{"formula": "orthorhombic TiSi6C7", "sg": "Imm2", "case": "substitutional germanium impurity at the carbon site (site 4 of 4), with 14.3% germanium", "xc": "DFT-HSE06", "length of lattice vector a [angstrom]": 3.077, "cell parameter along the b axis [angstrom]": 23.51, "c-axis lattice parameter [angstrom]": 4.421, "average distance from the impurity site to the 4 nearest atoms [angstrom]": 2.628, "relative change in volume per atom [%]": 7.141}
{"formula": "monoclinic Pd2In", "sg": "C2/m", "xc": "BLYP", "DOS near EF (about ±0.2 eV) [states/eV per atom]": 0.290}
{"formula": "cubic La3Au3Sb4", "sg": "I-43d", "case": "substitutional mercury impurity at the gold site, sublattice concentration 1/12", "xc": "DFT-HSE06", "remark": "doubtful: it includes the strain energy of another functional's geometry", "substitutional energy [eV]": 1.50}
{"formula": "tetragonal Zn2CdHgSe4", "sg": "I-42m", "xc": "OFR2", "remark": "doubtful: it includes the strain energy of another functional's geometry", "formation energy from the elements [eV atom⁻¹]": -0.58}
{"formula": "GdCrO4", "case": "(110) film, with a thickness of about 10 Å", "xc": "HSEsol", "magnetization M [μB/atom]": 1.33}
{"formula": "trigonal NbSnPtS6", "sg": "P3m1", "case": "substitutional tantalum impurity at the platinum site, sublattice concentration 1/4", "xc": "rVV10", "substitutional energy [eV]": -1.19}
{"formula": "Mn2Te3", "sg": "P63/mcm", "case": "(10-11) surface, 6.1 Å film", "xc": "DFT-PBEsol", "E_vac − EF [eV]": 4.58}
{"formula": "tetragonal MoRh4Pt4", "sg": "I4/mmm", "case": "(100)-oriented surface, 8.2 Å thick film", "xc": "r2SCAN+D3(BJ)", "DOS near EF (about ±0.2 eV) [states/eV per atom]": 1.502}
{"formula": "ZrTa2WC4", "sg": "R3m", "xc": "DFT-PBEsol", "bulk modulus K [GPa]": 327}
{"formula": "SrCaAuAl", "sg": "Amm2", "case": "(010) surface, 4.4 Å film", "xc": "DFT-r2SCAN", "E_surf [J/m2]": 0.60}
{"formula": "tetragonal Ba3CrO5", "sg": "I4/mcm", "case": "neutral vacant chromium site, 36 atoms per supercell", "xc": "PBE0", "remark": "doubtful", "computed width of the largest electronic gap close to EF [eV]": 1.475}
{"formula": "Zr3GeO", "sg": "Cmcm", "xc": "DFT (LDA)", "remark": "doubtful: it includes the strain energy of another functional's geometry", "formation energy from the elements [eV atom⁻¹]": -1.72}
{"formula": "cubic Nb3Sn", "case": "substitutional copper impurity at the niobium site, sublattice concentration 1/24", "xc": "DFT-PBEsol", "DOS near EF (about ±0.4 eV) [states/eV per atom]": 0.964}
{"formula": "triclinic ZnIn4Ga5", "sg": "P1", "case": "substitutional cadmium impurity at the gallium site (site 1 of 5), sublattice concentration 1/15", "xc": "PET-MAD-S 1.6 (machine-learned potential)", "remark": "doubtful", "substitutional energy [eV]": 0.21}
{"formula": "monoclinic In2PAs", "sg": "Cm", "case": "(010)-oriented surface, 6.3 Å thick film", "xc": "r2SCAN+D3(BJ)-ATM", "ionization potential (IP) [eV]": 5.28}
{"formula": "tetragonal Fe8Si", "sg": "I4/mmm", "case": "(100)-oriented surface, 10.9 Å thick film", "xc": "DFT-HSE06", "DOS near EF (about ±0.2 eV) [states/eV per atom]": 0.365, "near-EF spin polarization [%]": -42.91, "largest atomic spin magnetic moment [μB]": 3.299}